First-principles data

- cyclo[CH(CH₂CH₃)CH₂CH₂CH₂CH₂CH₂]_ads → cyclo[C(CH₂CH₃)CH₂CH₂CH₂CH₂CH₂]_ads + H_ads at the molybdenum (111) surface: RPBE//rev-vdW-DF2 (remark: the reactant is unbound in this method, so this means little) E_TS − E_IS, with the adsorbed reactant as initial state 0.96 eV
- the reaction CCHCH(C)O* → CCHCHO* + C* on Ru(0001): optB88-vdW//rev-vdW-DF2 (remark: the same calculation in rev-vdW-DF2 missed its lab check) E_TS − E_IS, with the adsorbed reactant as initial state 0.70 eV